DFT results

PBE+D3(BJ) run on 1T-PtSe2 (P-3m1), -3% biaxial strain in the (0001) plane finished: lowest zone-centre optic mode frequency (negative when imaginary) = 165.4 cm⁻¹
PET-OMat-S (machine-learned potential) run on SnSi2GeO8 (C2), +3.6% uniaxial strain along [010] finished: ΔE vs. the undeformed cell = 2.072 meV per atom, σ (uniaxial, tension positive) = 1.187 GPa
DFT-LDA run on ZnO (F4̄3m) finished: theoretical Eg^dir = 0.564 eV [lab value: band gap 3.27 eV (zinc blende)]
DFT (PBEsol) run on zincblende SiGe, at p = 4 GPa finished: theoretical bandgap = 0.40 eV [lab value: Si0.5Ge0.5 (alloy, amorphous): optical gap 1.43 eV (film, hydrogenated a-Si,Ge:H, about 50 at.% Ge, magnetron sputtered, Tauc plot)]
HSEsol run on SnSe, sheet, strained +0.75% along both in-plane axes finished: theoretical bandgap = 1.39 eV
DFT (PBE) run on ZrTi₂TaVN₅ (Imm2), ε_[001] = -4.5%, uniaxial finished: density of states within about 0.2 eV of the Fermi energy = 0.521 states/eV per atom, spin polarization near EF = 19.33 %, maximum site-projected spin moment = 1.081 Bohr magnetons, ΔE vs. the undeformed cell = 25.82 meV per atom, σ (uniaxial, tension positive) = -17.19 GPa
DFT (PBEsol) run on NiAs-type VP (P6₃/mmc) (remark: doubtful) finished: average vF = 2.392 10⁵ m/s
DFT (PBE) run on MgZn₃HfO₆ (R3m) (remark: doubtful) finished: unit cell dimension c = 40.93 Å
SevenNet-0 (machine-learned potential) run on Ti3CrMo2N6 (P-6), +0.75% biaxial strain in the (0001) plane finished: V/N = 10.7 Å3/atom
DFT (PBE) run on Co3Fe (Pm-3m), on the lattice of Pt3Fe finished: average vF = 2.768 10⁵ m/s, spin polarization near EF = -73.20 %, maximum site-projected spin moment = 2.936 Bohr magnetons
DFT-LDA run on KAsTe₂ (P4/mbm) finished: density of states within about 0.2 eV of the Fermi energy = 0.685 states/eV per atom
DFT (PBEsol) run on ScAl₃O₆ (Cm) finished: V/N = 10.4 Å3/atom
SCAN run on MnFeNi₆ (P4/mmm), ε_biax = +1% in the (001) plane, all other strains zero finished: net magnetization = 1.37 μB per atom
DFT (PBE) run on Sr₂TiNbO₆ (I4/m) finished: E_f = -3.04 eV atom⁻¹
PBE+D3(BJ) run on Ga4Se3S (P3m1), -1% uniaxial strain along [1-100] finished: V/N = 23.7 Å3/atom
PBE+D3 run on Mg2TlAlCl8 (Cmmm), at 2 GPa (remark: doubtful) finished: directionally averaged hole effective mass (harmonic mean) = 0.595 mₑ